Simulation summary

* InGaZnO₄ in non-crystalline form, one H2O molecule, at one cell's bottleneck, centred 1.65 Å from the nearest atom of the undisturbed glass, closest contact H to O 1.35 Å: transition-state theory on r²SCAN+rVV10 (remark: not checked against measurements; a learned potential made the glass; bonds of the glass change; for the intact gas, which may also react with the glass; the gas reacts beyond the saddle; uncertain by an order of magnitude or more; a real film may be far more permeable) log10 of the permeability in mol/(m s Pa) (that cell's, dilute gas, 25 °C) -59.5, log10 of the permeability in mol/(m s Pa) (that cell's, dilute gas, 200 °C) -43.5, log10 of the permeability in mol/(m s Pa) (that cell's, dilute gas, 400 °C) -35.4
* α-cristobalite SiO₂(101) slab with single (Q3) silanols at a coverage of 4.9 nm⁻², Cl atom (in Cl3H2MoO2; bonded to Mo; one of 3 alike) of the adsorbed product of the step O-MoOCl3* + H2O → O-MoCl3(OH)2* (earlier: MoOCl4 binds at O-H and loses Cl as HCl), coverage 0.61 per nm²: r²SCAN+rVV10 (remark: the product may have lower forms) bond length Cl-Mo 2.31 Å, height above the adsorbate-free surface's top heavy atom 2.4 Å